When an adatom of Y on free-standing monolayer 1T-PtSe2 is calculated with HSE (remark: depends on the cell's size; the same atoms are lower as another defect; a hybrid suits the metal reservoir poorly; not checked against measurements), the neutral defect formation energy (hcp yttrium reference) is -0.63 eV.
When Mo-site Co paired with a neighbouring Se vacancy in free-standing ML 2H-MoSe2 is calculated with rev-vdW-DF2 (remark: a lower bound, as the guest's own compounds aren't counted; not checked against measurements), the E_form (neutral, Mo-rich, hcp Co reservoir) is 3.42 eV and the E_form (neutral, Se-rich, hcp Co reservoir) is 2.50 eV.
When substitutional Cd on the B site next to V_N in suspended monolayer h-BN is calculated with r²SCAN+rVV10 (remark: depends on the cell's size; a lower bound, as the guest's own compounds aren't counted; not checked against measurements), the E_form (neutral, B-rich, hcp Cd reservoir) is 6.78 eV and the E_form (neutral, N-rich, hcp Cd reservoir) is 6.78 eV.
When vanadium on Mo's site in free-standing monolayer MoSi2N4 is calculated with HSE (remark: a hybrid suits the metal reservoir poorly; not checked against measurements), the formation energy for q = 0, chemical potentials from bcc V and bcc Mo is -0.05 eV.
When substitutional Sb on the S site in freestanding 1T-PtS2 monolayer is calculated with r²SCAN+rVV10 (remark: a lower bound, as the guest's own compounds aren't counted; not checked against measurements), the E_f(q = 0), Pt-rich, μ_Sb = μ(solid Sb) is 0.81 eV and the E_f(q = 0), S-rich, μ_Sb = μ(solid Sb) is 1.36 eV.
We ran r²SCAN+rVV10 on free-standing single layer of 1T-ZrSe2 with one adsorbed indium atom (remark: depends on the cell's size; not checked against measurements) and found that its charge-neutral formation energy relative to the elemental solid of In is 0.16 eV.
When B interstitial inside the layer of free-standing monolayer 1T-SnS2 is calculated with rev-vdW-DF2 (remark: depends on the cell's size; a carrier spreads over the cell; not checked against measurements), the E_f^0 referenced to α-boron is 0.62 eV.
When an adatom of Br on free-standing monolayer 2H-MoTe2 is calculated with r²SCAN+rVV10 (remark: not checked against measurements), the charge-neutral formation energy relative to the elemental solid of Br is 0.30 eV.
We ran HSE on Mg-for-Se substitution in a freestanding 2H-phase WSe2 monolayer (remark: a lower bound, as the guest's own compounds aren't counted; not checked against measurements) and found that its E_form (neutral, W-rich, hcp Mg reservoir) is 2.23 eV and its E_form (neutral, Se-rich, hcp Mg reservoir) is 3.20 eV.
We ran r²SCAN+rVV10 on a single Ga atom adsorbed on a suspended 2H-WS2 monolayer (remark: depends on the cell's size; not checked against measurements) and found that its charge-neutral formation energy relative to the elemental solid of Ga is 1.98 eV.
We ran r²SCAN+rVV10 on Ni_Mo–H_ad complex in free-standing monolayer 2H-MoS2 (remark: not checked against measurements) and found that its formation energy when neutral (from fcc Ni, H2 gas and bcc Mo) is 4.02 eV.
We ran HSE on N adatom on free-standing monolayer WSi2N4 (remark: not checked against measurements) and found that its neutral defect formation energy referenced to N2 gas is 4.89 eV.
We ran rev-vdW-DF2 on an adatom of Al on the Se face of free-standing Janus 2H-WSSe monolayer (remark: not checked against measurements) and found that its E_form (neutral, fcc Al reference) is 2.35 eV.